| formula | space group | system | method | remark | result |
|---|---|---|---|---|---|
| bixbyite In$_{2}$O$_{3}$ | - | interstitial F atom neighboring an interstitial H atom, charge +1, spin 1/2, about C1 symmetry, nucleus: F with 3 In at 2.14 to 2.40 Å and 1 O at 2.43 Å, part of the defect, 4.72 Å from the atom with the most spin | PBEsol on HSE06 geometries | the defect's images may have set the spin's place | net spin within the atom's Voronoi cell 0.024 electrons |
| amorphous InGaZnO4 of low density (5.24 g/cm³) | - | Zn atom (bonded to 4 O; 3.69 Å from the defect) at an O vacancy (charge +2; the missing O was bonded to 1 In, 2 Ga and 1 Zn; nearest metals Ga at 1.9 Å, Ga at 2.0 Å, Zn at 2.1 Å, In at 2.5 Å and Zn at 3.7 Å) | HSE06 on r²SCAN geometries | such values missed their lab check; a learned potential made the glass; includes a lasting rearrangement of the glass | nuclear quadrupole coupling constant C_Q of ⁶⁷Zn 28.2 MHz |
| reaction Ru(chd)(CO)3* → Ru(chd)(CO)2* + CO* on Ru(0001) precovered with 7.5 NH per nm² | - | 1.59 nm² cell, chd: 1,3-cyclohexadiene | harmonic transition-state theory on RPBE//rev-vdW-DF2 | may be too fast, as any rise to the separated fragments isn't counted | log10 γ (reaction probability per gas-phase collision with the surface, no blocking by the layer, 300 °C) -9.0 |
| amorphous mixed oxide of indium, gallium and zinc in the atomic proportions 1:3:2 | - | O atom (bonded to 1 Ga and 2 Zn; 3.17 Å from the defect) at an O vacancy holding one H (charge -1; as H on metal; the missing O was bonded to 1 In, 1 Ga and 2 Zn; nearest metals Ga at 1.5 Å, Zn at 1.9 Å, Zn at 2.6 Å, In at 2.7 Å and Ga at 3.6 Å) | LAK on r²SCAN geometries | such values missed their lab check; a learned potential made the glass; it may ionize in a larger cell; metals trap two of the electrons, and in HSE06 such forms are almost never as stable as charge +1 | ¹⁷O quadrupolar coupling constant C_Q 3.78 MHz |
| amorphous HfO$_{2}$ with 6.7×10¹⁴ OH/cm² | - | (cyclopentadienyl)tris(dimethylamido)hafnium adsorbed on a full inhibitor layer of ethanethiol (bound by EtSH + OH* → C2H5S* + H2O; 3.3 per nm²), in-plane cell area 1.19 nm², pressure of the gas 10 Pa | transition-state theory on HSE06-D3(BJ)//r²SCAN+rVV10 | not checked against measurements; one patch of a glass that a learned potential made; with estimated vibrations | common logarithm of the fraction of sites occupied by the intact molecule at equilibrium at 250 °C, disregarding reactions -6.4 |
| gas-phase dissociation SnCl2(PMe3)⁺ → SnCl2 + PMe3⁺ | - | - | ωB97M-V//ωB97X-D3(BJ) | not checked against measurements | energy change on dissociation at 0 K 0.93 eV |
| amorphous Al$_{2}$O$_{3}$ with 7.2×10¹⁴ OH/cm² | - | reaction O-H* + MoOCl4 → O-MoOCl3* + HCl at a full inhibitor layer of butylphosphonic acid (bound by BuPO3H2 + OH* → PC4H10O3* + H2O; 5.4 per nm²), less one molecule per cell,, in-plane cell area 1.11 nm² | HSE06-D3(BJ)//r²SCAN+rVV10 | not checked against measurements; from a constrained structure, not a true saddle; one patch of a glass that a learned potential made; the reference layer relaxed to a lower form; the slab has a lower form; the true top may be higher | ΔE$_{TS}$ (vs. separated reactants) 0.99 eV; E$_{a}$ from the adsorbed state 2.02 eV; shift of the transition-state energy by the inhibitor, inhibited less uninhibited surface, each at its best site 2.36 eV |
| pristine W(110) | - | reaction [C4H3N]H* + Hf(NMe2)4 → [C4H3N]Hf(NMe2)3* + HNMe2 (Hf(NMe2)4 = tetrakis(dimethylamido)hafnium) at a full inhibitor layer of pyrrole (bound by pyrrole → C4H4N* + ½ H2; 4.7 per nm²), less one molecule per cell,, in-plane cell area 1.48 nm² | r²SCAN+rVV10 | not checked against measurements | ΔE$_{TS}$ (vs. separated reactants) -0.94 eV; E$_{a}$ from the adsorbed state 0.24 eV; E(adsorbed products) − E(separated reactants) -1.42 eV; energy of the separated products relative to the separated reactants -1.21 eV |
| 4H-SiC | P6$_{3}$mc | C-site Ga, hexagonal C position in the 4H lattice, charge q = +2, 3 unpaired e⁻ | r²SCAN + T-matrix | not checked against measurements; the defect's scattering is probably a little low; a weak resonance can come from the cell's size; leaves out scattering by the defect's spin or reorientation | frequency of resonant phonon scattering 4.2 THz |
| adsorbed H$_{2}$O on clean Pnma NiSi(010), with b the shortest cell edge | - | associative (non-dissociative) adsorption at 0.89 nm⁻² | vdW-DF2 | the thin slab distorts; the surface is metastable, as it has a lower form | min. d(O–Si), adsorbate O to surface Si 2.11 angstrom |
| reactant complex of the gas-phase abstraction Ru(C2H5)Cp(CO)2 + NH2 → Ru(C2H4)Cp(CO)2 + NH3 | - | 2S+1 = 2 | ωB97X-D3(BJ) | - | scissile C–H bond distance 1.10 angstrom; MBO of the C–H bond that breaks in the reaction 0.97; N–H distance (bond formed in the reaction) 3.03 angstrom; N-H Mayer bond order (bond formed by the reaction) 0.00 |
| gas-phase dissociation of the loosely bound AlH$_{2}$(OH$_{2}$)⁻ complex into AlH$_{2}$⁻ and H$_{2}$O | - | - | ωB97M-V//ωB97X-D3(BJ) | not checked against measurements | energy change on dissociation at 0 K 0.49 eV |